Computed values

compound & space group & system & functional & remark & theoretical bandgap [eV] \\
\hline
Sr$_{2}$CdO$_{3}$ & P-3m1, no. 164 & (10-10) face, 6.1 Å film & DFT-HSE06 & doubtful: the cells may differ in a second way, such as a distortion that only some of them made, so their differences needn't come from the stated change & 2.83 \\
CaAg$_{2}$GeF$_{8}$ & Cmmm, no. 65 & (010) face, 7.6 Å film & DFT-r2SCAN & - & 2.53 \\
Ir2RhAl8 & Immm & - & r2SCAN+SOC & - & 0.00 \\
Mg$_{4}$GaSn & P4/mmm, no. 123 & (101) face, 7.6 Å film & r2SCAN+D3(BJ)-ATM & - & 0.00 \\
TiV$_{2}$NiSi$_{2}$ & R-3m, no. 166 & (11-20) face, 3.7 Å film & DFT-PBEsol & - & 0.00 \\
Ca$_{2}$YAu$_{2}$AgIn$_{3}$ & Amm2, no. 38 & (010) face, 6.8 Å film & AM05 & - & 0.00 \\
Cu$_{2}$SiO$_{3}$ & Cmc2$_{1}$, no. 36 & (110) face, 4.7 Å film & GW (G₀W₀@PBEsol) & - & 3.53 \\
MgZrO$_{3}$ & R-3, no. 148 & (0001) face, 9.4 Å film & DFT-HSE06 & - & 5.76 \\
PtPdTe$_{4}$ & C2/m, no. 12 & (110) face, 7.9 Å film & DFT-HSE06 & - & 0.00 \\
Ti3V2N4 & C2/m & - & DFT-r2SCAN & - & 0.00 \\
Pd2SnSe3 & P-3m1 & (0001) surface, 15.0 Å film & DFT-HSE06 & - & 0.00 \\
Zn$_{2}$WO$_{4}$ & C2/c, no. 15 & (001) face, 6.5 Å film & DFT-HSE06 & doubtful: the cells may differ in a second way, such as a distortion that only some of them made, so their differences needn't come from the stated change & 2.63 \\
K2NaIrH6 & Fm-3m & (110) surface, 11.3 Å film & DFT-HSE06 & - & 3.25 \\
V$_{5}$Al & Cmmm, no. 65 & - & HSEsol & - & 0.00 \\
Hf$_{2}$AlN MAX phase & - & - & OFR2 & - & 0.00 \\
Ag$_{3}$PdAu$_{2}$Sn$_{8}$ & Pm, no. 6 & - & DFT-PBEsol & - & 0.00 \\